{"compound": "Ge self-diffusion in bulk diamond-cubic Ge", "system": "charge 0", "method": "hybrid DFT (HSE06)", "remark": "not checked against measurements", "migration barrier of the Ge vacancy [eV]": 0.20, "migration barrier of the Ge self-interstitial [eV]": 0.74}